DFT results

HSE run on bixbyite In2O3 in Ia-3, Mo on In's site, charge +1, spin 1, on the In site with 6 O at a mean 2.19 Å, about C2 symmetry, nucleus: In with 6 O at 2.17 to 2.27 Å, 3.38 Å from the atom with the most spin, mean of 2 alike (remark: the isotropic part lacks core polarization) finished: Fermi contact hyperfine parameter a of ¹¹⁵In = 104 MHz, ¹¹⁵In dipolar hyperfine coupling T (A∥ = A_iso + 2T) = 1.55 MHz